Within DFT (PBEsol), a neutral Ga self-interstitial in Zn2Cr3GaSe8 [R-3m, no. 166] (calculated in a cell of 28 atoms) (remark: not the ground state; doubtful: the moment doesn't fit the electron count, so bands are partly filled on this k-mesh) is found to have a net spin magnetization integrated over the cell of 16.76 Bohr magnetons and a largest atomic spin magnetic moment of 2.755 Bohr magnetons. Within hybrid DFT (HSE06), a (10-10)-oriented film of Pd2Ga2Al (~11 Å thick, indexed on the ordered crystal's axes) is found to have a computed band gap Eg of 0.00 eV. Ru3Co2Ni2 [R-3m] was studied in DFT (r2SCAN), where its electronic density of states near the Fermi level (within about 0.2 eV) equals 1.218 states/eV per atom, its spin polarization near EF equals -14.28 % and its largest atomic spin magnetic moment equals 1.983 Bohr magnetons. A (001)-oriented surface of CaZrP [P4/nmm, no. 129] (thickness t = 7.7 Å) was studied in hybrid DFT (HSE06) (remark: doubtful: it includes the strain energy of another functional's geometry), where its γ_surf equals 0.47 J/m^2.